the (010) SrCaH₄ surface [#26] (6.9 Å film) was studied in DFT-PBEsol, where its calculated minimum vertical band gap equals 2.790 eV. Within DFT-PBE, Ga_In⁰ in InGaAlAs₃ [#44] (30-atom cell, from the pure elements) is found to have an E_form of -0.2 eV.